We ran MACE-MPA-0 (machine-learned potential) on Mn₃CoNi₄ (Cmmm) (remark: doubtful: it relaxed to a cell whose proportions differ from the given one's by over 8%; without LO-TO splitting) and found that its highest zone-center phonon is 270 cm⁻¹.

When MoMn2Si (Fm-3m) is calculated with GGA-PBEsol (remark: without LO-TO splitting), the highest zone-center phonon is 338 cm⁻¹.

We ran rev-vdW-DF2 on Si₅C₇ (Amm2) (remark: doubtful) and found that its density of states within about 0.4 eV of the Fermi level is 0.169 states/eV per atom.

We ran GGA-PBEsol on GeSiN2O (P21) and found that its static dielectric constant is 6.8.